DFT results

We ran vdW-DF2 on a neutral As-on-Cu antisite (9-fold site) in CaCu8As4 in I4/m (26-atom cell, from the pure elements) (remark: doubtful: it includes the strain energy of another functional's geometry) and found that its formation energy is 1.75 eV. When a neutral Ga vacancy (V_Ga) (next to 2 As, 1 P and 1 Sb) in monoclinic Ga6PAs4Sb in Pm, monoclinic (24-atom supercell, elemental reference states) is calculated with r2SCAN (remark: doubtful), the formation energy is 2.96 eV. We ran r2SCAN on a neutral S vacancy (next to 1 Cu, 1 Ge and 2 Ir) in CuIrGeS4 in Imma (28-atom cell, from the pure elements) and found that its formation energy is 3.30 eV. When neutral interstitial Se (Se_i) in trigonal rubidium silver selenide (RbAg3Se2) in P-3m1, trigonal (36-atom supercell, elemental reference states) is calculated with PET-OMat-S (machine-learned potential), the formation energy is 0.90 eV.